orthorhombic RuGa2 in Fddd, no. 70, at 4.5 GPa by revPBE0 → computed band gap 1.26 eV; vs experiment: RuGa2 (Fddd) at ambient pressure: optical gap = 0.85 eV (298 K)